Simulation summary

* In2GaAl2As5 [R3m]: DFT (r2SCAN) lowest zone-centre optic mode frequency (negative when imaginary) 37.10 1/cm, Tr(κ_L)/3 at 300 K 19.19 W/mK, in-plane (⊥ c) lattice thermal conductivity at 300 K 23.04 W/mK, directionally averaged lattice thermal conductivity at 300 K without isotope scattering 19.26 W/mK
* AgCuGa2Se4 [I-42m], on the lattice of AgCuAl2Se4: DFT (r2SCAN) lowest zone-centre optic mode frequency (negative when imaginary) 45.81 1/cm
* Hf4C3N [Cmmm]: MACE-MPA-0 (machine-learned potential) lowest zone-centre optic mode frequency (negative when imaginary) 114.7 1/cm
* strontium selenate (SrSeO4) [I4_1/a], -2.25% biaxial strain in the (001) plane: DFT (r2SCAN) lowest zone-centre optic mode frequency (negative when imaginary) 98.69 1/cm, average ε_∞ 2.983, zero-frequency electronic refractive index (directional average) 1.727, birefringence Δn (n_e − n_o) -0.011
* AgTaNb2W4 [C2/m]: DFT-PBEsol lowest zone-centre optic mode frequency (negative when imaginary) 81.01 1/cm, total EPC strength λ 0.563, average distance an electron travels between collisions at 300 K 4.813 nm
* LaScGa2 [P4/mmm], -1% uniaxial strain along [001]: HISS lowest zone-centre optic mode frequency (negative when imaginary) 87.05 1/cm
* In2Al4P3As3 [P3m1], on the lattice of Ga2Al4P3As3: DFT-PBEsol lowest zone-centre optic mode frequency (negative when imaginary) 32.77 1/cm, average ε_∞ 9.411, zero-frequency electronic refractive index (directional average) 3.068, birefringence Δn (n_e − n_o) 0.113
* Ca2SF2 [P-3m1]: DFT-PBEsol lowest zone-centre optic mode frequency (negative when imaginary) 155.4 1/cm, average ε_∞ 3.450, zero-frequency electronic refractive index (directional average) 1.857, birefringence Δn (n_e − n_o) -0.100
* LaCuAs2 [R-3m]: DFT-PBEsol lowest zone-centre optic mode frequency (negative when imaginary) 92.14 1/cm
* cubic BaOsO3: hybrid DFT (HSE06) lowest zone-centre optic mode frequency (negative when imaginary) 127.0 1/cm
* HgZnTe2 [I-42d], at 4.5 GPa: DFT (r2SCAN) lowest zone-centre optic mode frequency (negative when imaginary) 16.94 1/cm
* Ge2Sn3 [R3m], +3% biaxial strain in the (0001) plane: DFT (r2SCAN) lowest zone-centre optic mode frequency (negative when imaginary) 31.15 1/cm
* MgCdSe2 [I-42d]: DFT-PBEsol lowest zone-centre optic mode frequency (negative when imaginary) 49.03 1/cm, Tr(κ_L)/3 at 300 K 5.086 W/mK, in-plane (⊥ c) lattice thermal conductivity at 300 K 4.965 W/mK, κ_ph ∥ c at 300 K 5.329 W/mK, directionally averaged lattice thermal conductivity at 300 K without isotope scattering 5.197 W/mK
* NaLi2Zr3Rh3Sn3 [Imm2], at 3 GPa: DFT (r2SCAN) lowest zone-centre optic mode frequency (negative when imaginary) 102.0 1/cm
* MgIn2Se2Te2 [P1]: PET-OMat-S (machine-learned potential) lowest zone-centre optic mode frequency (negative when imaginary) 54.73 1/cm
* Al5InAs6 [P-31m], -3% uniaxial strain along [1-100]: DFT-PBEsol lowest zone-centre optic mode frequency (negative when imaginary) 61.11 1/cm
* Cs2Y2S3Te [P3m1]: DFT (r2SCAN) lowest zone-centre optic mode frequency (negative when imaginary) 38.53 1/cm, average ε_∞ 5.062, zero-frequency electronic refractive index (directional average) 2.250, birefringence Δn (n_e − n_o) -0.201
* Ca2Cu2AsSb [P-6m2], +2.4% biaxial strain in the (10-10) plane: DFT (LDA) lowest zone-centre optic mode frequency (negative when imaginary) 46.62 1/cm
* La2AsTe [P4/mmm], on the lattice of La2AsSe: hybrid DFT (HSE06) lowest zone-centre optic mode frequency (negative when imaginary) 64.71 1/cm
* EuMnSbF [Pmmn]: DFT-PBEsol lowest zone-centre optic mode frequency (negative when imaginary) 59.24 1/cm
* RhSi2 [Fm-3m]: hybrid DFT (HSE06) lowest zone-centre optic mode frequency (negative when imaginary) 281.6 1/cm
* La2SnTe [R-3m]: PET-OMat-S (machine-learned potential) lowest zone-centre optic mode frequency (negative when imaginary) 89.55 1/cm
* Zn4Si [I-42m]: PET-OMat-S (machine-learned potential) lowest zone-centre optic mode frequency (negative when imaginary) -47.55 1/cm
* V2GaC [P63/mmc], +3.6% uniaxial strain along [11-20]: DFT (r2SCAN) lowest zone-centre optic mode frequency (negative when imaginary) 98.94 1/cm